Computed values

r2SCAN meta-GGA run on B4Co4TaY (P4/mmm) finished: electrons per atom (filled shells, B 2p) = 2.6, band centre from the Fermi level (filled shells, B 2p) = -3.90 eV
r2SCAN+rVV10 run on EuI4Yb (P2/m) finished: electrons per atom (filled shells, Eu 5d) = 1.3, electrons per atom (filled shells, Eu 4f) = 7.0, band centre from the valence band top (filled shells, Eu 4f) = -0.53 eV, electrons per atom (filled shells, Yb 5d) = 1.5, electrons per atom (filled shells, Yb 4f) = 13.9, band centre from the valence band top (filled shells, Yb 4f) = -0.08 eV
r2SCAN meta-GGA run on BaO4Yb2 (Pnma) finished: electrons per atom (filled shells, Ba 5p) = 5.8, band centre from the valence band top (filled shells, Ba 5p) = -11.51 eV, electrons per atom (filled shells, Yb 5d) = 1.2, band centre from the valence band top (filled shells, Yb 5d) = -2.97 eV, electrons per atom (filled shells, Yb 4f) = 13.1, band centre from the valence band top (filled shells, Yb 4f) = -1.61 eV
r2SCAN+rVV10 run on C3H4BrN3O3Pb (Pna21) finished: electrons per atom (filled shells, O 2p) = 4.8, band centre from the valence band top (filled shells, O 2p) = -3.60 eV, electrons per atom (filled shells, N 2p) = 3.4, band centre from the valence band top (filled shells, N 2p) = -5.19 eV, electrons per atom (filled shells, H 1s) = 0.5, band centre from the valence band top (filled shells, H 1s) = -7.48 eV
r2SCAN meta-GGA run on O16Sn7Ti (Immm) finished: electrons per atom (filled shells, Ti 3d) = 1.9, band centre from the valence band top (filled shells, Ti 3d) = -3.23 eV, electrons per atom (filled shells, Sn 5s) = 0.6, band centre from the valence band top (filled shells, Sn 5s) = -6.70 eV, electrons per atom (filled shells, Sn 5p) = 0.9, band centre from the valence band top (filled shells, Sn 5p) = -4.00 eV
r2SCAN meta-GGA run on AlCLuO (P63mc) finished: electrons per atom (filled shells, Lu 5d) = 1.6, band centre from the valence band top (filled shells, Lu 5d) = -4.31 eV, electrons per atom (filled shells, Lu 4f) = 14, band centre from the valence band top (filled shells, Lu 4f) = -3.69 eV, electrons per atom (filled shells, Al 3p) = 1.3, band centre from the valence band top (filled shells, Al 3p) = -5.25 eV
r2SCAN meta-GGA run on ordered Nb3In0.5Ga0.5 (R-3) finished: electrons per atom (filled shells, Ga 4s) = 1.1, band centre from the Fermi level (filled shells, Ga 4s) = -6.96 eV, electrons per atom (filled shells, Ga 4p) = 2.3, band centre from the Fermi level (filled shells, Ga 4p) = -2.65 eV
r2SCAN meta-GGA run on ZrZnGe (P4/nmm) finished: electrons per atom (filled shells, Zr 4d) = 3.4, band centre from the Fermi level (filled shells, Zr 4d) = -2.44 eV, electrons per atom (filled shells, Zn 3d) = 9.9, band centre from the Fermi level (filled shells, Zn 3d) = -8.26 eV, electrons per atom (filled shells, Ge 4s) = 1.4, band centre from the Fermi level (filled shells, Ge 4s) = -9.74 eV